DFT results

Within HSE06, a palladium-on-hafnium substitution in monoclinic HfO$_2$ (net spin 1 μB at charge -3 and 0 μB at charge -4) (remark: it has rearranged away from the named sites; a lower electronic state was found; one vibration describes it poorly; such barriers missed their lab check, and real ones can be far lower) is found to have a ΔE$_b$ for electron capture, q = -3 (classical, from potential energy curves along the configuration coordinate) of 0.69 eV and a Marcus-theory energy barrier to electron capture, initial charge -3 of 0.13 eV.